Calculated properties

Calculations on monoclinic YDyRb2S4 (space group P2/m) with r2SCAN+rVV10 yield a nearest-neighbour bond length d(Dy–S) of 2.76 angstrom, a nearest-neighbour bond length d(Y–S) of 2.76 angstrom and a nearest-neighbour bond length d(Rb–S) of 3.29 angstrom.
Calculations on monoclinic CrK2O3 (space group C2/c) with r2SCAN+U yield a nearest-neighbour bond length d(Cr–O) of 1.74 angstrom and a nearest-neighbour bond length d(K–O) of 2.65 angstrom.
With r2SCAN+rVV10, we obtain for triclinic C20H34N2NiO10 (space group P-1) a nearest-neighbour bond length d(H–O) of 0.98 angstrom, a nearest-neighbour bond length d(H–C) of 1.08 angstrom, a nearest-neighbour bond length d(C–O) of 1.26 angstrom, a distance between nearest carbon atoms of 1.39 angstrom, a nearest-neighbour bond length d(N–C) of 1.48 angstrom and a nearest-neighbour bond length d(Ni–O) of 2.07 angstrom.
With r2SCAN+rVV10, we obtain for triclinic C9H12N2O3S (space group P-1) a nearest-neighbour bond length d(H–O) of 1.03 angstrom, a nearest-neighbour bond length d(H–N) of 1.04 angstrom, a nearest-neighbour bond length d(C–H) of 1.08 angstrom, a nearest-neighbour bond length d(C–N) of 1.16 angstrom, a nearest-neighbour bond length d(C–O) of 1.24 angstrom and a distance between nearest carbon atoms of 1.39 angstrom.
Calculations on orthorhombic Hf3Sc (space group Imm2) with DFT-r2SCAN yield a nearest-neighbour bond length d(Sc–Hf) of 3.12 angstrom and a distance between nearest hafnium atoms of 3.13 angstrom.
Calculations on rhombohedral OsFr4O6 (space group R-3c) with DFT-r2SCAN yield a nearest-neighbour bond length d(Os–O) of 1.86 angstrom and a nearest-neighbour bond length d(Fr–O) of 2.98 angstrom.
With DFT-r2SCAN, we obtain for orthorhombic PdIrRh (space group Pmmn) a nearest-neighbour bond length d(Rh–Ir) of 2.65 angstrom and a distance between nearest palladium atoms of 2.72 angstrom.
Calculations on triclinic C19H14ClCuN3O (space group P-1) with r2SCAN+rVV10 yield a nearest-neighbour bond length d(H–C) of 1.08 angstrom, a nearest-neighbour bond length d(C–O) of 1.27 angstrom, a distance between nearest nitrogen atoms of 1.29 angstrom, a nearest-neighbour bond length d(N–C) of 1.34 angstrom, a distance between nearest carbon atoms of 1.38 angstrom and a nearest-neighbour bond length d(N–Cu) of 1.95 angstrom.
Calculations on SrAg4As2 (space group P42/mnm) with DFT-r2SCAN yield a nearest-neighbour bond length d(Ag–As) of 2.68 angstrom and a nearest-neighbour bond length d(Sr–As) of 3.27 angstrom.
Calculations on monoclinic PbLiKSe2 (space group C2/m) with r2SCAN+rVV10 yield a nearest-neighbour bond length d(Li–Se) of 2.54 angstrom, a nearest-neighbour bond length d(Pb–Se) of 2.78 angstrom and a nearest-neighbour bond length d(K–Se) of 3.20 angstrom.
With DFT-r2SCAN, we obtain for cubic Hg4CsI (space group F-43m) a distance between nearest mercury atoms of 3.32 angstrom, a nearest-neighbour bond length d(Hg–I) of 3.94 angstrom and a nearest-neighbour bond length d(Cs–Hg) of 3.95 angstrom.
Calculations on RbPu2O7 (space group Imma) with DFT-r2SCAN yield a nearest-neighbour bond length d(Pu–O) of 1.80 angstrom and a nearest-neighbour bond length d(Rb–O) of 3.17 angstrom.
Calculations on cubic Al3Hf3N (space group Fd-3m) with DFT-r2SCAN yield a nearest-neighbour bond length d(Hf–N) of 2.26 angstrom and a distance between nearest aluminum atoms of 2.64 angstrom.
Calculations on tetragonal MnCoMg30O32 (space group P4/mmm) with r2SCAN+U yield a nearest-neighbour bond length d(Mg–O) of 2.05 angstrom, a nearest-neighbour bond length d(Co–O) of 2.07 angstrom and a nearest-neighbour bond length d(Mn–O) of 2.14 angstrom.
With r2SCAN+rVV10, we obtain for trigonal Ti4HfSe10 (space group P-3m1) a nearest-neighbour bond length d(Ti–Se) of 2.56 angstrom and a nearest-neighbour bond length d(Hf–Se) of 2.64 angstrom.
With DFT-r2SCAN, we obtain for orthorhombic Al4EuS7 (space group Pmn21) a nearest-neighbour bond length d(Al–S) of 2.22 angstrom and a nearest-neighbour bond length d(Eu–S) of 3.01 angstrom.
Calculations on monoclinic Nb2TiZnPb4O12 (space group Pm) with DFT-r2SCAN yield a nearest-neighbour bond length d(Ti–O) of 1.76 angstrom, a nearest-neighbour bond length d(Nb–O) of 1.83 angstrom, a nearest-neighbour bond length d(Zn–O) of 1.96 angstrom and a nearest-neighbour bond length d(Pb–O) of 2.33 angstrom.
Calculations on orthorhombic La4Te3S (space group Cmmm) with r2SCAN+rVV10 yield a nearest-neighbour bond length d(La–S) of 2.94 angstrom and a nearest-neighbour bond length d(La–Te) of 3.17 angstrom.
With r2SCAN+rVV10, we obtain for monoclinic NpTlBr5 (space group C2/c) a nearest-neighbour bond length d(Np–Br) of 2.69 angstrom and a nearest-neighbour bond length d(Tl–Br) of 3.29 angstrom.
With DFT-r2SCAN, we obtain for monoclinic Hg5Cs2 (space group C2/m) a distance between nearest mercury atoms of 3.06 angstrom and a nearest-neighbour bond length d(Cs–Hg) of 3.72 angstrom.
Calculations on triclinic W3ZnK4O12 (space group P-1) with DFT-r2SCAN yield a nearest-neighbour bond length d(W–O) of 1.76 angstrom, a nearest-neighbour bond length d(Zn–O) of 1.93 angstrom and a nearest-neighbour bond length d(K–O) of 2.62 angstrom.
Calculations on hexagonal TiPo (space group P63/mmc) with DFT-r2SCAN yield a nearest-neighbour bond length d(Ti–Po) of 2.97 angstrom.
Calculations on orthorhombic Sn4Au3As (space group Cmmm) with DFT-r2SCAN yield a nearest-neighbour bond length d(Au–Sn) of 2.85 angstrom and a nearest-neighbour bond length d(Sn–As) of 2.85 angstrom.
Calculations on HoAl (space group Pbcm) with DFT-r2SCAN yield a distance between nearest aluminum atoms of 2.71 angstrom and a nearest-neighbour bond length d(Ho–Al) of 3.03 angstrom.